Relaxed structures from a DFT study of an adlayer of Cp on Rh(100)

They can include metastable forms and reference structures, such as a clean host or a free molecule. Learned potentials proposed many of the starting structures, and made any amorphous part.

A slab (C40H40Rh125), relaxed in rev-vdW-DF2 with the first 75 atoms held:
205
Lattice="13.4753 0 0 0 13.4753 0 0 0 25" pbc="T T F"
Rh 0 0 6
Rh 2.695 0 6
Rh 5.39 0 6
Rh 8.085 0 6
Rh 10.78 0 6
Rh 0 2.695 6
Rh 2.695 2.695 6
Rh 5.39 2.695 6
Rh 8.085 2.695 6
Rh 10.78 2.695 6
Rh 0 5.39 6
Rh 2.695 5.39 6
Rh 5.39 5.39 6
Rh 8.085 5.39 6
Rh 10.78 5.39 6
Rh 0 8.085 6
Rh 2.695 8.085 6
Rh 5.39 8.085 6
Rh 8.085 8.085 6
Rh 10.78 8.085 6
Rh 0 10.78 6
Rh 2.695 10.78 6
Rh 5.39 10.78 6
Rh 8.085 10.78 6
Rh 10.78 10.78 6
Rh 1.348 1.348 7.906
Rh 4.043 1.348 7.906
Rh 6.738 1.348 7.906
Rh 9.433 1.348 7.906
Rh 12.128 1.348 7.906
Rh 1.348 4.043 7.906
Rh 4.043 4.043 7.906
Rh 6.738 4.043 7.906
Rh 9.433 4.043 7.906
Rh 12.128 4.043 7.906
Rh 1.348 6.738 7.906
Rh 4.043 6.738 7.906
Rh 6.738 6.738 7.906
Rh 9.433 6.738 7.906
Rh 12.128 6.738 7.906
Rh 1.348 9.433 7.906
Rh 4.043 9.433 7.906
Rh 6.738 9.433 7.906
Rh 9.433 9.433 7.906
Rh 12.128 9.433 7.906
Rh 1.348 12.128 7.906
Rh 4.043 12.128 7.906
Rh 6.738 12.128 7.906
Rh 9.433 12.128 7.906
Rh 12.128 12.128 7.906
Rh 0 0 9.811
Rh 2.695 0 9.811
Rh 5.39 0 9.811
Rh 8.085 0 9.811
Rh 10.78 0 9.811
Rh 0 2.695 9.811
Rh 2.695 2.695 9.811
Rh 5.39 2.695 9.811
Rh 8.085 2.695 9.811
Rh 10.78 2.695 9.811
Rh 0 5.39 9.811
Rh 2.695 5.39 9.811
Rh 5.39 5.39 9.811
Rh 8.085 5.39 9.811
Rh 10.78 5.39 9.811
Rh 0 8.085 9.811
Rh 2.695 8.085 9.811
Rh 5.39 8.085 9.811
Rh 8.085 8.085 9.811
Rh 10.78 8.085 9.811
Rh 0 10.78 9.811
Rh 2.695 10.78 9.811
Rh 5.39 10.78 9.811
Rh 8.085 10.78 9.811
Rh 10.78 10.78 9.811
Rh 1.345 1.331 11.745
Rh 4.046 1.344 11.711
Rh 9.448 1.344 11.724
Rh 6.753 1.363 11.707
Rh 1.319 4.038 11.717
Rh 4.031 4.061 11.682
Rh 6.737 4.059 11.725
Rh 9.445 4.054 11.73
Rh 1.352 6.729 11.722
Rh 12.112 6.721 11.734
Rh 4.054 6.761 11.748
Rh 6.719 9.432 11.746
Rh 9.428 9.403 11.718
Rh 12.119 9.435 11.721
Rh 1.369 9.455 11.721
Rh 4.024 12.11 11.734
Rh 6.734 12.132 11.711
Rh 9.45 12.115 11.683
Rh 12.151 12.138 11.748
Rh 12.128 1.346 11.762
Rh 12.102 4.038 11.757
Rh 6.737 6.738 11.763
Rh 9.428 6.711 11.757
Rh 4.048 9.446 11.76
Rh 1.359 12.135 11.762
Rh 5.446 0.055 13.514
Rh 2.68 2.729 13.519
Rh 13.453 5.366 13.51
Rh 10.756 8.06 13.509
Rh 8.12 10.764 13.521
Rh 0.052 0.016 13.642
Rh 2.74 0.04 13.64
Rh 8.023 2.632 13.616
Rh 0.018 2.707 13.639
Rh 5.32 2.739 13.561
Rh 10.716 2.697 13.596
Rh 8.094 5.325 13.601
Rh 2.653 5.413 13.626
Rh 5.367 5.37 13.585
Rh 2.674 8.102 13.561
Rh 5.402 8.141 13.64
Rh 8.095 8.102 13.64
Rh 13.449 8.059 13.61
Rh 10.803 10.735 13.624
Rh 0.014 10.758 13.562
Rh 5.433 10.828 13.646
Rh 8.127 13.404 13.562
Rh 10.76 13.452 13.585
Rh 2.663 10.751 13.787
Rh 10.745 5.341 14.062
H 12.231 6.823 15.114
H 12.223 0.299 15.432
H 5.627 6.864 15.434
C 3.049 3.236 15.511
C 4.524 3.268 15.502
H 8.177 7.127 15.526
C 8.642 11.124 15.513
C 4.252 11.284 15.547
C 3.214 12.34 15.542
C 8.655 12.599 15.502
C 3.89 0.135 15.561
C 8.707 2.314 15.647
H 12.537 2.849 15.554
C 10.032 2.924 15.599
C 7.712 3.329 15.648
C 2.569 4.614 15.625
C 8.346 4.642 15.605
C 4.925 4.69 15.579
C 0.785 7.841 15.636
C 2.088 8.487 15.555
C 13.235 8.848 15.638
C 1.842 9.941 15.598
C 0.384 10.162 15.556
C 10.026 10.66 15.626
C 10.876 11.807 15.648
C 5.535 11.934 15.573
C 10.071 13.017 15.579
C 5.331 13.38 15.575
C 13.206 0.694 15.734
C 9.806 4.388 15.725
C 3.703 5.48 15.652
C 6.044 7.835 15.745
C 11.624 6.234 15.829
C 13.316 2.142 15.892
C 7.495 7.923 15.878
H 3.444 0.999 16.038
H 8.519 1.325 16.037
H 6.719 3.161 16.037
H 1.599 4.867 16.048
H 3.691 6.49 16.042
H 0.654 6.834 16.024
H 12.234 8.701 16.035
H 11.889 11.81 16.032
H 6.022 0.591 16.07
H 2.504 2.461 16.051
H 5.034 2.526 16.126
H 2.914 8.092 16.148
H 10.292 9.698 16.059
H 4.151 10.345 16.077
H 7.874 10.571 16.054
H 6.383 11.473 16.064
H 2.275 12.26 16.076
H 7.908 13.1 16.127
H 10.357 0.413 16.171
H 10.827 2.482 16.211
H 5.794 4.986 16.171
H 7.921 5.44 16.226
H 13.449 10.977 16.153
H 10.022 7.738 16.312
H 13.144 4.682 16.428
H 2.348 10.459 16.413
H 10.225 4.79 16.645
C 12.383 5.385 16.749
C 10.727 7.006 16.691
C 0.451 0.112 16.829
C 5.492 8.548 16.859
C 7.763 8.664 17.047
C 0.596 2.377 17.058
H 4.438 8.627 17.115
H 0.523 12.528 17.061
H 0.816 3.345 17.506
H 8.741 8.871 17.476
C 0.978 1.135 17.616
C 6.536 9.053 17.633
C 11.961 5.62 18.032
C 10.923 6.634 17.995
H 1.556 1.004 18.531
H 6.429 9.619 18.558
H 12.335 5.135 18.933
H 10.395 7.025 18.864

A slab (C40H40Rh125), relaxed in rev-vdW-DF2 with the first 75 atoms held:
205
Lattice="13.4753 0 0 0 13.4753 0 0 0 25" pbc="T T F"
Rh 0 0 6
Rh 2.695 0 6
Rh 5.39 0 6
Rh 8.085 0 6
Rh 10.78 0 6
Rh 0 2.695 6
Rh 2.695 2.695 6
Rh 5.39 2.695 6
Rh 8.085 2.695 6
Rh 10.78 2.695 6
Rh 0 5.39 6
Rh 2.695 5.39 6
Rh 5.39 5.39 6
Rh 8.085 5.39 6
Rh 10.78 5.39 6
Rh 0 8.085 6
Rh 2.695 8.085 6
Rh 5.39 8.085 6
Rh 8.085 8.085 6
Rh 10.78 8.085 6
Rh 0 10.78 6
Rh 2.695 10.78 6
Rh 5.39 10.78 6
Rh 8.085 10.78 6
Rh 10.78 10.78 6
Rh 1.348 1.348 7.906
Rh 4.043 1.348 7.906
Rh 6.738 1.348 7.906
Rh 9.433 1.348 7.906
Rh 12.128 1.348 7.906
Rh 1.348 4.043 7.906
Rh 4.043 4.043 7.906
Rh 6.738 4.043 7.906
Rh 9.433 4.043 7.906
Rh 12.128 4.043 7.906
Rh 1.348 6.738 7.906
Rh 4.043 6.738 7.906
Rh 6.738 6.738 7.906
Rh 9.433 6.738 7.906
Rh 12.128 6.738 7.906
Rh 1.348 9.433 7.906
Rh 4.043 9.433 7.906
Rh 6.738 9.433 7.906
Rh 9.433 9.433 7.906
Rh 12.128 9.433 7.906
Rh 1.348 12.128 7.906
Rh 4.043 12.128 7.906
Rh 6.738 12.128 7.906
Rh 9.433 12.128 7.906
Rh 12.128 12.128 7.906
Rh 0 0 9.811
Rh 2.695 0 9.811
Rh 5.39 0 9.811
Rh 8.085 0 9.811
Rh 10.78 0 9.811
Rh 0 2.695 9.811
Rh 2.695 2.695 9.811
Rh 5.39 2.695 9.811
Rh 8.085 2.695 9.811
Rh 10.78 2.695 9.811
Rh 0 5.39 9.811
Rh 2.695 5.39 9.811
Rh 5.39 5.39 9.811
Rh 8.085 5.39 9.811
Rh 10.78 5.39 9.811
Rh 0 8.085 9.811
Rh 2.695 8.085 9.811
Rh 5.39 8.085 9.811
Rh 8.085 8.085 9.811
Rh 10.78 8.085 9.811
Rh 0 10.78 9.811
Rh 2.695 10.78 9.811
Rh 5.39 10.78 9.811
Rh 8.085 10.78 9.811
Rh 10.78 10.78 9.811
Rh 9.436 1.329 11.726
Rh 12.131 1.329 11.721
Rh 6.736 1.35 11.738
Rh 1.367 4.031 11.733
Rh 4.023 4.042 11.715
Rh 9.444 4.039 11.692
Rh 12.147 4.026 11.721
Rh 6.743 4.051 11.713
Rh 1.366 6.72 11.725
Rh 9.422 6.733 11.734
Rh 12.123 6.716 11.722
Rh 4.052 6.77 11.743
Rh 6.746 6.759 11.741
Rh 1.359 9.445 11.73
Rh 6.717 9.445 11.725
Rh 9.422 9.413 11.714
Rh 12.12 9.419 11.714
Rh 6.715 12.143 11.718
Rh 9.433 12.119 11.694
Rh 12.136 12.119 11.734
Rh 1.379 1.332 11.768
Rh 4.02 1.347 11.764
Rh 4.032 9.455 11.751
Rh 1.35 12.138 11.776
Rh 3.992 12.14 11.769
Rh 10.765 2.687 13.546
Rh 0.013 5.356 13.518
Rh 5.418 5.414 13.533
Rh 10.754 8.07 13.512
Rh 8.105 10.76 13.537
Rh 5.442 0.05 13.586
Rh 8.112 2.696 13.569
Rh 13.438 2.696 13.608
Rh 5.401 2.762 13.576
Rh 8.103 5.336 13.58
Rh 2.71 5.43 13.642
Rh 10.814 5.39 13.629
Rh 13.414 8 13.62
Rh 2.662 8.105 13.58
Rh 8.086 8.108 13.641
Rh 5.394 8.179 13.61
Rh 10.793 10.725 13.598
Rh 13.45 10.718 13.572
Rh 5.434 10.823 13.637
Rh 8.101 13.419 13.589
Rh 13.427 13.43 13.641
Rh 10.744 13.452 13.58
Rh 2.733 2.744 13.684
Rh 2.617 10.736 13.76
Rh 2.651 0.053 13.859
H 7.686 6.706 15.355
C 1.05 2.263 15.51
C 8.773 3.173 15.542
C 5.07 3.58 15.541
H 5.243 7.551 15.508
C 8.686 11.023 15.533
C 4.274 11.131 15.535
C 8.593 12.496 15.51
C 9.953 13.024 15.536
C 4.294 0.003 15.581
C 1.634 0.902 15.603
C 13.097 2.162 15.6
C 10.241 3.046 15.559
C 3.622 3.311 15.589
C 10.812 4.397 15.625
C 2.921 4.608 15.649
C 8.471 4.614 15.582
C 5.228 5.047 15.577
C 9.74 5.339 15.628
C 3.901 5.636 15.631
C 0.787 7.713 15.643
C 2.026 8.5 15.57
C 13.139 8.6 15.649
C 1.629 9.93 15.579
C 0.151 9.984 15.562
C 10.103 10.671 15.612
C 5.645 11.573 15.62
C 10.861 11.885 15.595
C 3.395 12.323 15.571
C 5.65 13.034 15.62
C 12.766 0.749 15.663
C 7.495 7.722 15.738
C 0.492 13.462 15.696
C 6.104 8.11 15.922
H 11.882 11.957 15.941
H 4.064 0.968 16.004
H 11.795 4.63 16.036
H 9.835 6.349 16.017
H 3.716 6.632 16.012
H 0.739 6.679 15.983
H 12.155 8.327 16.035
H 3.998 10.2 16.02
H 6.386 0.189 16.112
H 11.844 0.415 16.105
H 10.109 0.464 16.106
H 10.693 2.245 16.144
H 8.171 2.476 16.141
H 5.757 2.953 16.124
H 1.473 3.073 16.082
H 1.943 4.75 16.111
H 6.034 5.54 16.117
H 10.445 9.741 16.069
H 7.989 10.412 16.102
H 6.379 10.975 16.146
H 0.574 12.47 16.136
H 12.546 2.912 16.162
H 7.641 4.944 16.202
H 2.883 8.221 16.195
H 13.133 10.732 16.189
H 7.878 12.97 16.176
H 3.3 2.523 16.268
H 2.093 10.55 16.348
H 2.561 12.298 16.268
H 2.371 0.809 16.404
C 8.205 8.197 16.895
H 9.265 8.054 17.1
C 6.008 8.807 17.132
H 5.098 9.19 17.592
C 7.302 8.853 17.727
H 0.889 5.47 18.043
H 12.208 7.076 18.148
C 13.334 5.153 18.205
C 12.21 5.994 18.281
C 12.909 3.824 18.512
H 0.08 2.95 18.584
C 11.084 5.192 18.628
H 7.536 9.306 18.69
C 11.521 3.854 18.765
H 10.068 5.552 18.782
H 10.901 3.004 19.045

A slab (C40H40Rh125), relaxed in rev-vdW-DF2 with the first 75 atoms held:
205
Lattice="13.4753 0 0 0 13.4753 0 0 0 25" pbc="T T F"
Rh 0 0 6
Rh 2.695 0 6
Rh 5.39 0 6
Rh 8.085 0 6
Rh 10.78 0 6
Rh 0 2.695 6
Rh 2.695 2.695 6
Rh 5.39 2.695 6
Rh 8.085 2.695 6
Rh 10.78 2.695 6
Rh 0 5.39 6
Rh 2.695 5.39 6
Rh 5.39 5.39 6
Rh 8.085 5.39 6
Rh 10.78 5.39 6
Rh 0 8.085 6
Rh 2.695 8.085 6
Rh 5.39 8.085 6
Rh 8.085 8.085 6
Rh 10.78 8.085 6
Rh 0 10.78 6
Rh 2.695 10.78 6
Rh 5.39 10.78 6
Rh 8.085 10.78 6
Rh 10.78 10.78 6
Rh 1.348 1.348 7.906
Rh 4.043 1.348 7.906
Rh 6.738 1.348 7.906
Rh 9.433 1.348 7.906
Rh 12.128 1.348 7.906
Rh 1.348 4.043 7.906
Rh 4.043 4.043 7.906
Rh 6.738 4.043 7.906
Rh 9.433 4.043 7.906
Rh 12.128 4.043 7.906
Rh 1.348 6.738 7.906
Rh 4.043 6.738 7.906
Rh 6.738 6.738 7.906
Rh 9.433 6.738 7.906
Rh 12.128 6.738 7.906
Rh 1.348 9.433 7.906
Rh 4.043 9.433 7.906
Rh 6.738 9.433 7.906
Rh 9.433 9.433 7.906
Rh 12.128 9.433 7.906
Rh 1.348 12.128 7.906
Rh 4.043 12.128 7.906
Rh 6.738 12.128 7.906
Rh 9.433 12.128 7.906
Rh 12.128 12.128 7.906
Rh 0 0 9.811
Rh 2.695 0 9.811
Rh 5.39 0 9.811
Rh 8.085 0 9.811
Rh 10.78 0 9.811
Rh 0 2.695 9.811
Rh 2.695 2.695 9.811
Rh 5.39 2.695 9.811
Rh 8.085 2.695 9.811
Rh 10.78 2.695 9.811
Rh 0 5.39 9.811
Rh 2.695 5.39 9.811
Rh 5.39 5.39 9.811
Rh 8.085 5.39 9.811
Rh 10.78 5.39 9.811
Rh 0 8.085 9.811
Rh 2.695 8.085 9.811
Rh 5.39 8.085 9.811
Rh 8.085 8.085 9.811
Rh 10.78 8.085 9.811
Rh 0 10.78 9.811
Rh 2.695 10.78 9.811
Rh 5.39 10.78 9.811
Rh 8.085 10.78 9.811
Rh 10.78 10.78 9.811
Rh 1.347 1.328 11.746
Rh 4.048 1.343 11.711
Rh 9.45 1.348 11.725
Rh 6.753 1.362 11.707
Rh 1.317 4.037 11.719
Rh 4.03 4.059 11.683
Rh 6.733 4.057 11.724
Rh 9.444 4.055 11.73
Rh 1.349 6.729 11.721
Rh 12.11 6.722 11.734
Rh 4.053 6.761 11.748
Rh 6.721 9.43 11.745
Rh 9.429 9.404 11.717
Rh 12.119 9.438 11.723
Rh 1.37 9.453 11.721
Rh 4.025 12.109 11.734
Rh 6.735 12.131 11.711
Rh 9.451 12.117 11.682
Rh 12.152 12.139 11.748
Rh 12.128 1.347 11.764
Rh 12.101 4.038 11.757
Rh 6.736 6.738 11.762
Rh 9.428 6.713 11.757
Rh 4.051 9.444 11.762
Rh 1.361 12.133 11.758
Rh 5.445 0.056 13.515
Rh 2.678 2.73 13.522
Rh 13.449 5.366 13.51
Rh 10.755 8.064 13.51
Rh 8.119 10.766 13.518
Rh 0.059 0.01 13.64
Rh 2.744 0.045 13.647
Rh 8.022 2.632 13.616
Rh 0.016 2.704 13.64
Rh 5.318 2.736 13.562
Rh 10.715 2.708 13.603
Rh 8.084 5.326 13.594
Rh 2.648 5.412 13.622
Rh 5.366 5.37 13.586
Rh 2.672 8.098 13.562
Rh 5.408 8.135 13.643
Rh 8.097 8.103 13.639
Rh 13.45 8.058 13.61
Rh 10.803 10.74 13.628
Rh 0.019 10.759 13.561
Rh 5.428 10.824 13.639
Rh 8.131 13.406 13.56
Rh 10.76 13.453 13.584
Rh 2.668 10.746 13.786
Rh 10.723 5.364 14.064
H 12.189 6.866 15.12
H 12.281 0.196 15.434
H 5.721 6.812 15.432
H 12.5 2.749 15.506
C 3.032 3.255 15.514
C 4.507 3.26 15.503
C 8.623 11.139 15.51
C 4.266 11.305 15.54
C 3.197 12.33 15.546
C 8.665 12.614 15.501
C 3.829 0.146 15.577
C 8.726 2.325 15.649
C 10.032 2.972 15.609
C 7.7 3.309 15.646
C 2.577 4.643 15.626
C 8.297 4.64 15.596
C 4.934 4.672 15.578
C 3.73 5.486 15.645
H 8.268 7.16 15.573
C 0.747 7.849 15.639
C 2.07 8.455 15.556
C 13.23 8.888 15.635
C 1.87 9.915 15.597
C 0.419 10.182 15.556
C 9.996 10.649 15.625
C 5.526 11.999 15.558
C 10.091 13.005 15.58
C 5.278 13.435 15.576
C 9.763 4.43 15.726
C 6.099 7.802 15.728
C 10.871 11.775 15.655
C 13.241 0.635 15.752
C 11.615 6.242 15.833
C 13.308 2.087 15.87
C 7.546 7.928 15.9
H 8.569 1.33 16.037
H 6.712 3.111 16.036
H 3.742 6.499 16.025
H 0.587 6.852 16.041
H 12.22 8.771 16.019
H 10.24 9.674 16.042
H 7.843 10.599 16.048
H 6.4 11.564 16.026
H 11.88 11.753 16.049
H 5.96 0.656 16.072
H 3.356 0.985 16.075
H 2.475 2.491 16.057
H 5.004 2.51 16.128
H 1.619 4.916 16.064
H 4.198 10.365 16.076
H 0.035 11.017 16.143
H 2.259 12.216 16.076
H 7.926 13.13 16.125
H 10.394 0.397 16.171
H 10.831 2.557 16.234
H 13.116 4.619 16.239
H 5.806 4.952 16.172
H 7.846 5.434 16.204
H 2.877 8.033 16.156
H 2.398 10.412 16.411
H 10.086 7.757 16.511
H 10.157 4.856 16.645
C 12.401 5.319 16.655
C 10.79 6.981 16.791
C 5.5 8.525 16.812
C 0.477 0.104 16.876
C 0.562 2.379 17.041
H 4.437 8.589 17.03
C 7.76 8.695 17.062
H 0.567 12.53 17.147
H 0.757 3.365 17.458
H 8.72 8.927 17.519
C 0.962 1.163 17.643
C 6.508 9.069 17.604
C 12.056 5.48 17.971
C 11.052 6.525 18.057
H 6.362 9.653 18.513
H 1.524 1.073 18.573
H 12.458 4.923 18.818
H 10.591 6.879 18.978

A slab (C40H40Rh125), relaxed in rev-vdW-DF2 with the first 75 atoms held:
205
Lattice="13.4753 0 0 0 13.4753 0 0 0 25" pbc="T T F"
Rh 0 0 6
Rh 2.695 0 6
Rh 5.39 0 6
Rh 8.085 0 6
Rh 10.78 0 6
Rh 0 2.695 6
Rh 2.695 2.695 6
Rh 5.39 2.695 6
Rh 8.085 2.695 6
Rh 10.78 2.695 6
Rh 0 5.39 6
Rh 2.695 5.39 6
Rh 5.39 5.39 6
Rh 8.085 5.39 6
Rh 10.78 5.39 6
Rh 0 8.085 6
Rh 2.695 8.085 6
Rh 5.39 8.085 6
Rh 8.085 8.085 6
Rh 10.78 8.085 6
Rh 0 10.78 6
Rh 2.695 10.78 6
Rh 5.39 10.78 6
Rh 8.085 10.78 6
Rh 10.78 10.78 6
Rh 1.348 1.348 7.906
Rh 4.043 1.348 7.906
Rh 6.738 1.348 7.906
Rh 9.433 1.348 7.906
Rh 12.128 1.348 7.906
Rh 1.348 4.043 7.906
Rh 4.043 4.043 7.906
Rh 6.738 4.043 7.906
Rh 9.433 4.043 7.906
Rh 12.128 4.043 7.906
Rh 1.348 6.738 7.906
Rh 4.043 6.738 7.906
Rh 6.738 6.738 7.906
Rh 9.433 6.738 7.906
Rh 12.128 6.738 7.906
Rh 1.348 9.433 7.906
Rh 4.043 9.433 7.906
Rh 6.738 9.433 7.906
Rh 9.433 9.433 7.906
Rh 12.128 9.433 7.906
Rh 1.348 12.128 7.906
Rh 4.043 12.128 7.906
Rh 6.738 12.128 7.906
Rh 9.433 12.128 7.906
Rh 12.128 12.128 7.906
Rh 0 0 9.811
Rh 2.695 0 9.811
Rh 5.39 0 9.811
Rh 8.085 0 9.811
Rh 10.78 0 9.811
Rh 0 2.695 9.811
Rh 2.695 2.695 9.811
Rh 5.39 2.695 9.811
Rh 8.085 2.695 9.811
Rh 10.78 2.695 9.811
Rh 0 5.39 9.811
Rh 2.695 5.39 9.811
Rh 5.39 5.39 9.811
Rh 8.085 5.39 9.811
Rh 10.78 5.39 9.811
Rh 0 8.085 9.811
Rh 2.695 8.085 9.811
Rh 5.39 8.085 9.811
Rh 8.085 8.085 9.811
Rh 10.78 8.085 9.811
Rh 0 10.78 9.811
Rh 2.695 10.78 9.811
Rh 5.39 10.78 9.811
Rh 8.085 10.78 9.811
Rh 10.78 10.78 9.811
Rh 9.43 1.328 11.717
Rh 12.117 1.329 11.721
Rh 4.009 1.353 11.749
Rh 6.734 1.353 11.716
Rh 1.348 4.045 11.724
Rh 9.457 4.045 11.733
Rh 12.117 4.035 11.734
Rh 4.022 4.056 11.702
Rh 6.755 4.066 11.721
Rh 1.37 6.732 11.723
Rh 12.125 6.709 11.733
Rh 4.064 6.777 11.74
Rh 6.726 9.441 11.733
Rh 9.429 9.393 11.715
Rh 12.124 9.413 11.713
Rh 1.372 9.455 11.711
Rh 4.05 9.464 11.749
Rh 6.715 12.142 11.712
Rh 9.437 12.107 11.686
Rh 12.136 12.117 11.725
Rh 1.36 1.339 11.753
Rh 6.756 6.746 11.751
Rh 9.437 6.698 11.757
Rh 1.355 12.152 11.765
Rh 4.004 12.152 11.764
Rh 0.021 5.352 13.505
Rh 5.422 5.408 13.55
Rh 10.771 8.034 13.509
Rh 8.117 10.738 13.525
Rh 5.442 0.081 13.582
Rh 8.018 2.626 13.61
Rh 10.728 2.626 13.565
Rh 13.403 2.694 13.609
Rh 2.696 2.764 13.638
Rh 5.352 2.775 13.553
Rh 8.16 5.315 13.633
Rh 2.702 5.44 13.629
Rh 2.693 8.131 13.566
Rh 8.112 8.084 13.639
Rh 13.456 8.061 13.601
Rh 5.407 8.195 13.62
Rh 0.004 10.739 13.55
Rh 10.818 10.698 13.615
Rh 8.105 13.391 13.563
Rh 10.739 13.42 13.573
Rh 13.423 13.434 13.638
Rh 2.656 10.775 13.707
Rh 5.45 10.851 13.663
Rh 2.651 0.073 13.857
Rh 10.877 5.25 14.035
H 12.506 6.672 15.093
H 5.427 7.21 15.349
H 7.949 6.91 15.387
C 0.928 2.31 15.514
C 10.043 2.654 15.548
C 4.862 3.491 15.508
C 8.707 10.893 15.518
C 4.355 11.279 15.538
C 8.637 12.361 15.466
C 10.01 12.867 15.508
C 4.393 0.146 15.599
C 1.615 0.991 15.59
C 12.993 2.112 15.598
C 8.636 2.276 15.615
C 3.407 3.365 15.56
C 8.713 4.639 15.633
C 2.83 4.714 15.645
C 5.175 4.936 15.583
C 1.009 7.876 15.626
C 2.223 8.674 15.564
C 13.343 8.748 15.635
C 0.334 10.127 15.551
C 1.805 10.091 15.57
C 10.113 10.512 15.627
C 5.724 11.701 15.632
C 10.892 11.708 15.607
C 3.485 12.483 15.576
C 5.745 13.165 15.629
C 0.54 0.007 15.689
C 12.758 0.676 15.657
C 7.858 3.467 15.653
C 10.098 4.131 15.689
C 3.906 5.643 15.651
C 11.884 6.078 15.794
C 7.492 7.818 15.834
C 6.055 8.015 15.782
H 4.138 1.126 15.974
H 8.295 1.329 16.026
H 1.313 3.173 16.03
H 3.804 6.657 16.017
H 0.992 6.848 15.974
H 4.076 10.359 16.034
H 11.905 11.779 15.976
H 6.509 0.315 16.084
H 10.169 0.272 16.129
H 11.875 0.263 16.11
H 10.741 2.064 16.138
H 5.403 2.77 16.131
H 12.368 2.853 16.088
H 6.875 3.502 16.077
H 1.877 4.935 16.125
H 6.048 5.325 16.114
H 10.155 7.483 16.081
H 3.108 8.382 16.134
H 12.387 8.489 16.086
H 10.44 9.571 16.07
H 7.974 10.302 16.061
H 0.693 12.499 16.123
H 7.915 12.832 16.127
H 13.312 10.858 16.189
H 6.449 11.096 16.162
H 3.051 2.614 16.259
H 8.47 5.476 16.296
H 2.257 10.728 16.328
H 2.66 12.457 16.286
H 2.384 0.935 16.364
H 10.673 4.434 16.561
H 0 4.672 16.597
C 10.88 6.823 16.553
C 12.628 5.319 16.804
C 5.675 8.676 16.979
C 7.941 8.367 17.064
H 4.665 8.921 17.301
H 8.959 8.379 17.442
C 6.829 8.889 17.751
C 10.984 6.498 17.883
C 12.09 5.575 18.041
H 10.351 6.862 18.692
H 6.856 9.356 18.735
H 12.437 5.166 18.989

A slab (Rh125), relaxed in rev-vdW-DF2 with the first 75 atoms held:
125
Lattice="13.4753 0 0 0 13.4753 0 0 0 25" pbc="T T F"
Rh 0 0 6
Rh 2.695 0 6
Rh 5.39 0 6
Rh 8.085 0 6
Rh 10.78 0 6
Rh 0 2.695 6
Rh 2.695 2.695 6
Rh 5.39 2.695 6
Rh 8.085 2.695 6
Rh 10.78 2.695 6
Rh 0 5.39 6
Rh 2.695 5.39 6
Rh 5.39 5.39 6
Rh 8.085 5.39 6
Rh 10.78 5.39 6
Rh 0 8.085 6
Rh 2.695 8.085 6
Rh 5.39 8.085 6
Rh 8.085 8.085 6
Rh 10.78 8.085 6
Rh 0 10.78 6
Rh 2.695 10.78 6
Rh 5.39 10.78 6
Rh 8.085 10.78 6
Rh 10.78 10.78 6
Rh 1.348 1.348 7.906
Rh 4.043 1.348 7.906
Rh 6.738 1.348 7.906
Rh 9.433 1.348 7.906
Rh 12.128 1.348 7.906
Rh 1.348 4.043 7.906
Rh 4.043 4.043 7.906
Rh 6.738 4.043 7.906
Rh 9.433 4.043 7.906
Rh 12.128 4.043 7.906
Rh 1.348 6.738 7.906
Rh 4.043 6.738 7.906
Rh 6.738 6.738 7.906
Rh 9.433 6.738 7.906
Rh 12.128 6.738 7.906
Rh 1.348 9.433 7.906
Rh 4.043 9.433 7.906
Rh 6.738 9.433 7.906
Rh 9.433 9.433 7.906
Rh 12.128 9.433 7.906
Rh 1.348 12.128 7.906
Rh 4.043 12.128 7.906
Rh 6.738 12.128 7.906
Rh 9.433 12.128 7.906
Rh 12.128 12.128 7.906
Rh 0 0 9.811
Rh 2.695 0 9.811
Rh 5.39 0 9.811
Rh 8.085 0 9.811
Rh 10.78 0 9.811
Rh 0 2.695 9.811
Rh 2.695 2.695 9.811
Rh 5.39 2.695 9.811
Rh 8.085 2.695 9.811
Rh 10.78 2.695 9.811
Rh 0 5.39 9.811
Rh 2.695 5.39 9.811
Rh 5.39 5.39 9.811
Rh 8.085 5.39 9.811
Rh 10.78 5.39 9.811
Rh 0 8.085 9.811
Rh 2.695 8.085 9.811
Rh 5.39 8.085 9.811
Rh 8.085 8.085 9.811
Rh 10.78 8.085 9.811
Rh 0 10.78 9.811
Rh 2.695 10.78 9.811
Rh 5.39 10.78 9.811
Rh 8.085 10.78 9.811
Rh 10.78 10.78 9.811
Rh 1.347 1.347 11.732
Rh 4.042 1.347 11.731
Rh 6.737 1.347 11.731
Rh 9.433 1.347 11.731
Rh 12.128 1.348 11.732
Rh 1.347 4.042 11.732
Rh 4.042 4.042 11.731
Rh 6.738 4.042 11.731
Rh 9.433 4.043 11.731
Rh 12.128 4.043 11.732
Rh 1.348 6.737 11.731
Rh 4.042 6.737 11.732
Rh 6.738 6.737 11.732
Rh 9.433 6.738 11.732
Rh 12.128 6.737 11.731
Rh 1.347 9.433 11.731
Rh 4.042 9.432 11.732
Rh 6.738 9.433 11.731
Rh 9.433 9.433 11.733
Rh 12.128 9.433 11.731
Rh 1.348 12.128 11.731
Rh 4.043 12.128 11.732
Rh 6.738 12.127 11.732
Rh 9.432 12.127 11.733
Rh 12.128 12.128 11.731
Rh 0 0 13.558
Rh 2.695 0 13.558
Rh 5.39 0 13.558
Rh 8.085 0.001 13.558
Rh 10.78 0 13.558
Rh 0 2.695 13.558
Rh 2.695 2.695 13.558
Rh 5.39 2.695 13.558
Rh 8.085 2.695 13.558
Rh 10.78 2.695 13.558
Rh 0 5.39 13.558
Rh 2.695 5.39 13.558
Rh 5.39 5.389 13.558
Rh 8.085 5.389 13.558
Rh 10.78 5.39 13.558
Rh 0 8.085 13.558
Rh 2.695 8.085 13.558
Rh 5.392 8.085 13.556
Rh 8.084 8.084 13.558
Rh 10.781 8.085 13.558
Rh 0 10.78 13.558
Rh 2.695 10.78 13.558
Rh 5.389 10.778 13.558
Rh 8.084 10.781 13.56
Rh 10.781 10.78 13.558
